Q: What does r²SCAN give for ordered Hf0.5Ti0.5O2 (space group P2/c) (remark: without LO-TO splitting)?
A: The highest optical phonon frequency at Γ is 822 1/cm.

Q: What does GGA-PBEsol give for rhombohedral BiAlO3 (+1.6% biaxial strain in the (11-20) plane) (remark: without LO-TO splitting)?
A: The highest optical phonon frequency at Γ is 703 1/cm.

Task: estimate the SevenNet-0 (machine-learned potential) result for CaHgIn2F10 (space group P-1) (remark: without LO-TO splitting).
Answer: highest optical phonon frequency at Γ 520 1/cm

Q: What does PET-OMat-S (machine-learned potential) give for HgBe3S2Te2 (space group R3m) (remark: without LO-TO splitting)?
A: The highest optical phonon frequency at Γ is 677 1/cm.

Q: What does GGA-PBEsol give for full-Heusler TiRu2Ge (+3.6% shear strain between [110] and [001]) (remark: without LO-TO splitting)?
A: The highest optical phonon frequency at Γ is 252 1/cm.

Task: estimate the r²SCAN result for MgHfSiO5 (space group Cc) (at 12 GPa) (remark: without LO-TO splitting).
Answer: highest optical phonon frequency at Γ 1054 1/cm

Task: estimate the r²SCAN result for Y2Te3 (space group Fddd) (remark: without LO-TO splitting).
Answer: highest optical phonon frequency at Γ 188 1/cm

Task: estimate the r²SCAN result for MgY2F8 (space group C2/m) (+1.5% uniaxial strain along [010]) (remark: without LO-TO splitting).
Answer: highest optical phonon frequency at Γ 610 1/cm